Simulation summary

Task: estimate the transition-state theory on rev-vdW-DF2//r²SCAN+rVV10 result for the etch step (*O)2SiF2 + HF(g) → (*O)SiF3 + *OH (HF breaking the Si-O back bond, with a neighbouring group of the surface as the proton's relay) on amorphous SiO2 with 4.1 OH per nm² (at a site where one Si atom starts bonded to F at 1.58, F at 1.58, O at 1.59, O at 1.61 Å, 1.45 nm² cell) (remark: r2SCAN+rVV10 missed its lab check on barriers; one patch of a glass that a learned potential made; one site of one small amorphous model; the surface is metastable, as it has a lower form).
Answer: log10 of the pseudo-first-order rate constant in s⁻¹ per free site, from the gas at 1 Torr and 25 °C -26.1, log10 of the pseudo-first-order rate constant in s⁻¹ per free site, from the gas at 1 Torr and 250 °C -13.9, log10 of the pseudo-first-order rate constant in s⁻¹ per free site, from the gas at 1 Torr and 600 °C -7.4, log10(k/s⁻¹) from the adsorbed state at 25 °C -24.8, log10(k/s⁻¹) from the adsorbed state at 250 °C -8.8 and log10(k/s⁻¹) from the adsorbed state at 600 °C -0.4

Q: What does transition-state theory on r²SCAN+rVV10 give for the etch step (*Ge)2(*GeCl)GeCl + HCl(g) → (*Ge)(*GeCl)GeCl2 + *GeH (HCl breaking the Ge-Ge back bond) on Ge(100)-(2×1), with one Cl on each dimer atom (1.28 nm² cell) (remark: this method missed its lab check on barriers)?
A: The log10 of the pseudo-first-order rate constant in s⁻¹ per free site, from the gas at 1 Torr and 25 °C is -20.4, the log10 of the pseudo-first-order rate constant in s⁻¹ per free site, from the gas at 1 Torr and 250 °C is -10.5, the log10 of the pseudo-first-order rate constant in s⁻¹ per free site, from the gas at 1 Torr and 600 °C is -5.0, the log10(k/s⁻¹) from the adsorbed state at 25 °C is -14.4 and the log10(k/s⁻¹) from the adsorbed state at 250 °C is -3.6.

Q: What does transition-state theory on RPBE//r²SCAN+rVV10 give for the reaction Si-H* + AlCl3 → Si-AlCl2* + HCl (ligand exchange on a hydrogen-ended surface) on H-passivated Si(100)-(2×1), each dimer atom bonded to one H (1.18 nm² surface cell) (remark: not checked against measurements; the products lie above the transition state)?
A: The lg(r/s⁻¹) per free surface site, gas → TS, 1 Torr, 100 °C is -18.5, the lg(r/s⁻¹) per free surface site, gas → TS, 1 Torr, 200 °C is -14.1, the lg(r/s⁻¹) per free surface site, gas → TS, 1 Torr, 300 °C is -11.3 and the lg(r/s⁻¹) per free surface site, gas → TS, 1 Torr, 400 °C is -9.3.

Q: What does transition-state theory on rev-vdW-DF2//r²SCAN+rVV10 give for the etch step (*N)3SiF + CHF3(g) → (*N)2SiF2 + *N(CHF2) (CHF3 breaking the Si-N back bond) on amorphous Si<sub>3</sub>N<sub>4</sub> surface with 4.3 F/nm² and 4.3 NH/nm² (Si site with initial bond lengths Si-F 1.58 Å and Si-N 1.73, 1.77, 1.80 Å, breaking the 1.73 Å bond, 1.16 nm² cell) (remark: r2SCAN+rVV10 missed its lab check on barriers; a lower path may exist; its edge-sharing tetrahedra may be unusually reactive; one patch of a glass that a learned potential made; one site of one small amorphous model; the surface is metastable, as it has a lower form)?
A: The common logarithm of the rate in s⁻¹ per empty site for crossing the barrier from the gas at 1 Torr and 25 °C is -43.0, the common logarithm of the rate in s⁻¹ per empty site for crossing the barrier from the gas at 1 Torr and 250 °C is -23.7, the common logarithm of the rate in s⁻¹ per empty site for crossing the barrier from the gas at 1 Torr and 600 °C is -13.1, the log10(k/s⁻¹) for barrier crossing from the adsorbed state at 25 °C is -36.7, the log10(k/s⁻¹) for barrier crossing from the adsorbed state at 250 °C is -15.8 and the log10(k/s⁻¹) for barrier crossing from the adsorbed state at 600 °C is -4.7.

Q: What does transition-state theory on RPBE//r²SCAN+rVV10 give for the etch step (*C)3Si(OH) + HF(g) → (*C)3SiF + H2O(g) (HF replacing OH) on 4H-SiC(0001) with a monolayer of OH (one on each top-layer Si) (0.98 nm² surface cell) (remark: r2SCAN+rVV10 missed its lab check on barriers; on the hexagonally stacked one of this polytype's two terraces)?
A: The common logarithm of the rate in s⁻¹ per empty site for crossing the barrier from the gas at 1 Torr and 25 °C is -29.2, the common logarithm of the rate in s⁻¹ per empty site for crossing the barrier from the gas at 1 Torr and 250 °C is -15.8, the common logarithm of the rate in s⁻¹ per empty site for crossing the barrier from the gas at 1 Torr and 600 °C is -8.7 and the log10(k/s⁻¹) for barrier crossing from the adsorbed state at 25 °C is -21.2.

Q: What does transition-state theory on HSE06-D3(BJ)//r²SCAN+rVV10 with a CCSD(T) cluster correction give for the reaction SiH2Cl2(g) → SiHCl2* + H* (dissociative adsorption; SiHCl2 goes to the Ge atom and H to the Si atom) at two bonded surface atoms (bare Si and bare Ge) on Si(110) with H termination away from the reaction site (1.25 nm² surface cell) (remark: r2SCAN+rVV10 missed its lab check on barriers)?
A: The lg(r/s⁻¹) per free surface site, gas → TS, 1 Torr, 400 °C is -0.4, the lg(r/s⁻¹) per free surface site, gas → TS, 1 Torr, 600 °C is 0.0, the lg(r/s⁻¹) per free surface site, gas → TS, 1 Torr, 800 °C is 0.3, the lg(r/s⁻¹) per free surface site, gas → TS, 1 Torr, 1000 °C is 0.5, the log10(k/s⁻¹) from the adsorbed state at 400 °C is 7.7 and the log10(k/s⁻¹) from the adsorbed state at 600 °C is 8.6.

Q: What does transition-state theory on ωB97M-V//r²SCAN+rVV10 give for the reaction H2(g) + CH3* → H* + CH4(g) (exchange with a surface group; the molecule's H atom bonds to the surface group's C atom, and the rest of the molecule stays on the surface) at a surface Ga atom on otherwise clean GaN(11-20) (a neighbouring N bears H, 1.14 nm² cell) (remark: not checked against measurements)?
A: The lg(r/s⁻¹) per free surface site, gas → TS, 1 Torr, 700 °C is -3.8, the lg(r/s⁻¹) per free surface site, gas → TS, 1 Torr, 900 °C is -2.6 and the lg(r/s⁻¹) per free surface site, gas → TS, 1 Torr, 1100 °C is -1.7.

Q: What does transition-state theory on rev-vdW-DF2//r²SCAN+rVV10 give for the reaction MoO2Cl2 → MoO2Cl* + Cl* (dissociative adsorption) on bare monoclinic WO3(001) (1.08 nm² cell) (remark: r2SCAN+rVV10 missed its lab check on barriers)?
A: The lg(r/s⁻¹) per free surface site, gas → TS, 1 Torr, 100 °C is 4.3, the lg(r/s⁻¹) per free surface site, gas → TS, 1 Torr, 200 °C is 3.1, the lg(r/s⁻¹) per free surface site, gas → TS, 1 Torr, 300 °C is 2.4, the lg(r/s⁻¹) per free surface site, gas → TS, 1 Torr, 400 °C is 2.0, the log10(k/s⁻¹) from the adsorbed state at 100 °C is 5.0 and the log10(k/s⁻¹) from the adsorbed state at 200 °C is 6.4.